Formula & Symmetry & Functional & Shear modulus [GPa] & Young's modulus [GPa] \\
\hline
ZnGe7As2 & I-4m2 & DFT (r2SCAN) & 49 & 119 \\
PbPtSe3 & Pnma & r2SCAN+rVV10 & 24 & 61 \\
Mg2Si5O12 & P2/c & DFT (r2SCAN) & 50 & 110 \\
VCr3SiB4 & Imm2 & DFT (r2SCAN) & 196 & 482 \\